First-principles data

crystal, system, theory, remark, "log k (base 10, k in s⁻¹) for the surface reaction from the adsorbed state at 250 °C"
"CH3-terminated a-SiO2 (a proxy for SiOCH, with Si-CH3 and OH coverages of 2.8 and 1.4 nm⁻², respectively) holding the species formed in O-H* + MoOCl4 → O-MoOCl3* + HCl", "reaction MoOCl3* + H2 → MoHCl3(OH)*, 1.45 nm² supercell, gas pressure 10 Pa", transition-state theory on optB88-vdW//r2SCAN+rVV10, not checked against measurements; one patch of a glass that a learned potential made; the reference surface relaxed to a lower form; the slab may have a lower form; with estimated vibrations, -10.2